Compound; Symmetry; Functional; Remark; Magnetic moment [μB/atom]
Sc₄Ti₄V₃Ir₅; No. 215; GGA-PBE; -; 0.00
NaMgCd₃P₃; No. 11; GGA-PBEsol; -; 0.00
LiB₃C; No. 127; r²SCAN; -; 0.00
MnFeCr₂O₈; No. 51; r2SCAN+U; the magnetic order is undecided; 0.00
CaFeO₂Br; No. 63; r2SCAN+rVV10; -; 0.00
divanadium hydride (V₂H); No. 129; GGA-PBE; -; 0.00
RbFeSe₂; No. 119; r²SCAN; -; 0.00
palmierite-type strontium orthovanadate; -; PBE0; -; 0.00
tricalcium diantimonide (Ca₃Sb₂); No. 220; r²SCAN; -; 0.00
La₆UO₁₂; No. 148; r²SCAN; -; 0.00
TiFeCo₄Si₂; No. 123; r²SCAN; -; 1.00
Ca₃Bi₂Sb; No. 193; r²SCAN; -; 0.00
Na₂MgSnS₄; No. 121; r²SCAN; -; 0.00
ScSbO₃; No. 148; optB86b-vdW; -; 0.00
Rb₂MoSe₄; No. 62; r2SCAN+rVV10; -; 0.00
calcium ferrite-type strontium samarium oxide; -; HSE; 4f moments left out; 0.00